Simulation summary

compound  symmetry  case  functional  remark  result
RuIn3  P42/mnm  +2.4% biaxial strain in the (110) plane, other dimensions held  r2SCAN  -  E(ε) − E(0) 16.46 meV/atom; average in-plane normal stress (+ tensile, − compressive) 4.601 GPa
GeSiO₄  Cmmm  P = 9 GPa  PET-OMat-S (machine-learned potential)  -  mean κ_lat (T = 300 K) 54.37 W/m·K; orientation-averaged phonon thermal conductivity at 300 K for isotopically pure material 57.30 W/m·K
VTa₃Hf₂C₄  C2  -  PET-MAD-S 1.6 (machine-learned potential)  -  average volume per atom 13.2 A^3/atom
GaY₃N  Pm3̄m  -  SevenNet-0 (machine-learned potential)  -  isotropic aggregate VP 4.965 km s⁻¹; polycrystalline shear wave velocity 2.591 km s⁻¹; Debye temperature from elastic constants 310.0 K
AlZnPdRh  P4mm  uniaxial [110] strain of +3%  HSE06  without LO-TO splitting  highest Γ-point phonon frequency 329 cm⁻¹
CdSrO₂  R3̄m  -  WC  -  theoretical energy gap 1.62 eV
SnPd₂Au  P3m1  using the AuAg₂Sn cell parameters  WC  -  electronic DOS in a window of about ±0.2 eV centered on the Fermi energy 0.663 states/eV per atom; mean magnitude of the group velocity on the Fermi surface 4.328 10⁵ m/s
Hg₃CdTe₄  Amm2  strained +1.8% in shear between [001] and [100]  PBEsol  without LO-TO splitting  highest Γ-point phonon frequency 145 cm⁻¹